ScNi4As2 [P4_2/mnm] by r2SCAN meta-GGA -> density of states within about 0.4 eV of the Fermi level 0.708 states/eV per atom